{"compound": "WPI", "space_group": "P-6m2", "method": "DFT-LDA", "density of electronic states g(E) within roughly 0.2 eV on either side of the Fermi level [states/eV per atom]": 0.641}
{"compound": "W2GeSi", "space_group": "P-6m2", "method": "DFT (PBEsol)", "density of electronic states g(E) within roughly 0.2 eV on either side of the Fermi level [states/eV per atom]": 0.324, "avg. Fermi velocity vF [10⁵ m/s]": 4.694, "GH [GPa]": 116.5, "aggregate Young's modulus Y (VRH) [GPa]": 297.7, "single-crystal elastic constant C11 [GPa]": 298.8, "single-crystal elastic constant C12 [GPa]": 139.8}
{"compound": "LiIn2H6", "space_group": "P321", "method": "RPBE+D3", "density of electronic states g(E) within roughly 0.2 eV on either side of the Fermi level [states/eV per atom]": 0.137}
{"compound": "IrPdNi2Si4", "space_group": "Pm", "method": "RPBE", "density of electronic states g(E) within roughly 0.2 eV on either side of the Fermi level [states/eV per atom]": 0.262}
{"compound": "ScCoO3", "space_group": "P4mm", "system": "at 3 GPa", "method": "DFT (r2SCAN)", "density of electronic states g(E) within roughly 0.2 eV on either side of the Fermi level [states/eV per atom]": 0.258, "spin polarization ratio near the Fermi energy [%]": -77.02, "maximum local spin moment [μB]": 1.720}
{"compound": "vanadium dioxide", "space_group": "P42/mnm", "system": "cell parameters taken from NbO2", "method": "DFT (r2SCAN)", "density of electronic states g(E) within roughly 0.2 eV on either side of the Fermi level [states/eV per atom]": 0.380, "spin polarization ratio near the Fermi energy [%]": 100, "maximum local spin moment [μB]": 1.207}
{"compound": "CsCl-type CuZr", "method": "DFT (PBE)", "density of electronic states g(E) within roughly 0.2 eV on either side of the Fermi level [states/eV per atom]": 1.419, "avg. Fermi velocity vF [10⁵ m/s]": 2.830}
{"compound": "bismuth-IV", "method": "DFT (PBEsol)", "density of electronic states g(E) within roughly 0.2 eV on either side of the Fermi level [states/eV per atom]": 0.551}
{"compound": "TiTaMo", "space_group": "Imma", "method": "r²SCAN+rVV10", "density of electronic states g(E) within roughly 0.2 eV on either side of the Fermi level [states/eV per atom]": 0.833}
{"compound": "Sn2FeNbO6", "space_group": "P4/mmm", "system": "at a pressure of 6 GPa", "method": "DFT (PBEsol)", "density of electronic states g(E) within roughly 0.2 eV on either side of the Fermi level [states/eV per atom]": 0.332, "spin polarization ratio near the Fermi energy [%]": -65.84}
{"compound": "NbZrN2", "space_group": "P3m1", "method": "DFT (PBEsol)", "density of electronic states g(E) within roughly 0.2 eV on either side of the Fermi level [states/eV per atom]": 0.707, "avg. Fermi velocity vF [10⁵ m/s]": 2.892}
{"compound": "NbTeF2", "space_group": "P4/mmm", "system": "+3.6% biaxial strain in the (001) plane", "method": "DFT (r2SCAN)", "density of electronic states g(E) within roughly 0.2 eV on either side of the Fermi level [states/eV per atom]": 0.688, "avg. Fermi velocity vF [10⁵ m/s]": 3.976, "E(ε) − E(0) [meV atom⁻¹]": 35.92, "average in-plane stress (tensile positive) [GPa]": 6.760}